Calculated properties

We ran HSE on Ti replacing B (Ti_B) in BN in #216 (charge 0, spin 1/2, about D2d symmetry, nucleus: N with 3 B at 1.52 to 1.53 Å and 1 Ti at 1.85 Å, 1.85 Å from the atom with the most spin, mean of 4 alike) and found that its principal ¹⁴N hyperfine value (smallest in size) is -2.46 MHz, its principal ¹⁴N hyperfine value (middle in size) is -3.85 MHz, its principal ¹⁴N hyperfine value (largest in size) is -4.25 MHz and its core-polarization part of the isotropic ¹⁴N hyperfine coupling is 0.48 MHz.

When the vacancy-O pair (V_N–O_N) in alpha-GaN (charge +1, spin 1/2, about Cs symmetry, nucleus: N with 4 Ga at 1.94 to 1.97 Å, 1.96 Å from the atom with the most spin, mean of 2 alike) is calculated with HSE, the principal ¹⁴N hyperfine value (smallest in size) is 7.27 MHz, the principal ¹⁴N hyperfine value (middle in size) is 7.30 MHz, the principal ¹⁴N hyperfine value (largest in size) is 10.6 MHz and the core-polarization part of the isotropic ¹⁴N hyperfine coupling is -0.87 MHz.

We ran HSE on the O-Li pair (O_N–Li_Al) in wurtzite AlN in #186 (charge 0, spin 1/2, about Cs symmetry, nucleus: N with 4 Al at 1.89 to 1.91 Å, 2.89 Å from the atom with the most spin, mean of 2 alike) and found that its principal ¹⁴N hyperfine value (smallest in size) is 0.90 MHz, its principal ¹⁴N hyperfine value (middle in size) is 0.94 MHz, its principal ¹⁴N hyperfine value (largest in size) is 8.50 MHz and its core-polarization part of the isotropic ¹⁴N hyperfine coupling is -2.35 MHz.